Calculated properties

compound & space group & system & method & remark & E_f [eV atom⁻¹] \\
\hline
Sr3Rh4Zn2 & C2/m & - & r2SCAN & - & -0.4 \\
HfZr4Se10 & C2/m & sheet, 1 layer & r2SCAN+D3(BJ) & - & -1.5 \\
Ag4K4Rb4As3P & Cm, #8 & - & PBEsol & - & -0.3 \\
Pd4BiAs3 & Imm2 & - & HSE06 & doubtful: it includes the strain energy of another functional's geometry & -0.4 \\
Tl2Cu2HfSe4 (thallium copper hafnium selenide) & C2/m, #12 & - & PET-OMAD-S (machine-learned potential) & - & -0.6 \\
Ti2ZrMoSe8 (titanium zirconium molybdenum selenide) & C2/m, #12 & - & r2SCAN & doubtful: it includes the strain energy of another functional's geometry & -1.1 \\
Cd2SSe & P3m1, #156 & - & r2SCAN & - & -0.8 \\
TiCoNi2Si2 (titanium cobalt nickel silicide) & P2_1/m, #11 & - & HSE06 & doubtful: it includes the strain energy of another functional's geometry & -0.6 \\